{"formula": "AlIn₃As₄", "sg": "P4̄3m", "case": "Na incorporated on the In sublattice, ordered phase of the alloy", "xc": "HSE06", "maximum stable charge state [e]": 0.00, "minimum stable charge q_min [e]": -2}
{"formula": "bixbyite In₂O₃", "sg": "Ia3̄", "case": "Ni incorporated on the In sublattice, 8a site, CN = 6 (O), d_avg = 2.18 Å", "xc": "r2SCAN with HSE06 band edges", "remark": "this method missed its lab check", "maximum stable charge state [e]": 1, "minimum stable charge q_min [e]": -1}
{"formula": "HfO2", "sg": "P42/nmc", "case": "Sc on Hf's site", "xc": "DD-RSH-CAM", "remark": "this method missed its lab check", "maximum stable charge state [e]": 1, "minimum stable charge q_min [e]": -1}
{"formula": "cristobalite-like GeSe2", "sg": "I-42d", "case": "P on Ge's site", "xc": "DD-RSH-CAM", "remark": "a further charge may be stable; this method missed its lab check", "maximum stable charge state [e]": 1, "minimum stable charge q_min [e]": -1}
{"formula": "In₄AsP₃", "sg": "P4̄3m", "case": "S incorporated on the P sublattice, ordered phase of the alloy", "xc": "r2SCAN+rVV10 with HSE06 band edges", "remark": "this method missed its lab check", "maximum stable charge state [e]": 1, "minimum stable charge q_min [e]": 0.00}
{"formula": "3C-SiC", "sg": "F-43m", "case": "Ba on C's site", "xc": "r2SCAN with HSE06 band edges", "remark": "a further charge may be stable", "maximum stable charge state [e]": 4, "minimum stable charge q_min [e]": 0.00}
{"formula": "hexagonal La₂O₃", "sg": "P3̄m1", "case": "H at an interstitial site", "xc": "r2SCAN with HSE06 band edges", "remark": "a lower state may be missing; a charge may not be stable; a further charge may be stable", "maximum stable charge state [e]": 1, "minimum stable charge q_min [e]": -1}
{"formula": "rhombohedral TiBaO₃", "case": "H at an interstitial site", "xc": "HSE06", "remark": "a lower state may be missing; a further charge may be stable; not checked against measurements", "maximum stable charge state [e]": 1, "minimum stable charge q_min [e]": 0.00}
{"formula": "TiZrPb₂O₆", "sg": "R3m", "case": "Zn at an interstitial site", "xc": "DD-RSH-CAM", "remark": "a lower state may be missing; a further charge may be stable; this method missed its lab check", "maximum stable charge state [e]": 2, "minimum stable charge q_min [e]": 0.00}
{"formula": "GeSi3", "sg": "P-4m2", "case": "Co on Ge's site, an ordered alloy", "xc": "HSE06", "remark": "this method missed its lab check", "maximum stable charge state [e]": 0.00, "minimum stable charge q_min [e]": -1}
{"formula": "2H-WSe2", "sg": "P63/mmc", "case": "interstitial Cr", "xc": "HSE06", "remark": "a lower state may be missing; a charge may not be stable; a further charge may be stable; this method missed its lab check", "maximum stable charge state [e]": 2}
{"formula": "monolayer phosphorene (free-standing) containing Sn_P", "xc": "dielectric-dependent range-separated hybrid r2SCAN", "remark": "a charge is only barely stable", "highest stable charge state [e]": 1, "most negative thermodynamically stable charge [e]": -1}
{"formula": "alpha-GeSe", "sg": "Pnma", "case": "Na incorporated on the Ge sublattice", "xc": "r2SCAN+rVV10 with HSE06 band edges", "remark": "this method missed its lab check", "maximum stable charge state [e]": 0.00, "minimum stable charge q_min [e]": -1}
{"formula": "Al₇GaN₈", "sg": "Cm", "case": "Fe incorporated on the Ga sublattice, ordered phase of the alloy", "xc": "HSE06", "remark": "this method missed its lab check", "maximum stable charge state [e]": 1, "minimum stable charge q_min [e]": -1}
{"formula": "zinc-blende InAs", "case": "Cl incorporated on the As sublattice", "xc": "HSE06", "remark": "this method missed its lab check", "maximum stable charge state [e]": 2, "minimum stable charge q_min [e]": 0.00}
{"formula": "h-BN", "sg": "P6₃/mmc", "case": "Zr incorporated on the B sublattice", "xc": "HSE06", "remark": "this method missed its lab check", "maximum stable charge state [e]": 1, "minimum stable charge q_min [e]": -1}
{"formula": "ZrO2", "sg": "Pca21", "case": "Al on Zr's site", "xc": "DD-RSH-CAM", "remark": "this method missed its lab check", "maximum stable charge state [e]": 1, "minimum stable charge q_min [e]": -1}
{"formula": "Al₇ScN₈", "sg": "Cm", "case": "As at an interstitial site, ordered phase of the alloy", "xc": "DD-RSH-CAM", "remark": "a lower state may be missing; this method missed its lab check", "maximum stable charge state [e]": 5}
{"formula": "cubic GaSb", "case": "P at an interstitial site", "xc": "r2SCAN+rVV10 with HSE06 band edges", "remark": "a lower state may be missing", "maximum stable charge state [e]": 1, "minimum stable charge q_min [e]": -1}
{"formula": "rutile SnO₂", "case": "N at an interstitial site", "xc": "HSE06", "remark": "a lower state may be missing; a further charge may be stable; this method missed its lab check", "maximum stable charge state [e]": 3, "minimum stable charge q_min [e]": 0.00}
{"formula": "WO₃", "sg": "P2₁/c", "case": "N at an interstitial site", "xc": "DD-RSH-CAM", "remark": "a lower state may be missing; a further charge may be stable; this method missed its lab check", "maximum stable charge state [e]": 3, "minimum stable charge q_min [e]": 0.00}
{"formula": "bixbyite Y₂O₃", "case": "Bi incorporated on the Y sublattice, 8a site, CN = 6 (O), d_avg = 2.28 Å", "xc": "HSE06", "remark": "a further charge may be stable", "maximum stable charge state [e]": 2, "minimum stable charge q_min [e]": -2}
{"formula": "zinc-blende GaP", "case": "O incorporated on the P sublattice", "xc": "DD-RSH-CAM", "remark": "this method missed its lab check", "maximum stable charge state [e]": 1, "minimum stable charge q_min [e]": -1}
{"formula": "HfZrO4", "sg": "P-1", "case": "Cu on Zr's site, an ordered alloy", "xc": "HSE06", "remark": "the carriers may be the host's own; a charge may not be stable; a further charge may be stable; this method missed its lab check", "maximum stable charge state [e]": 3}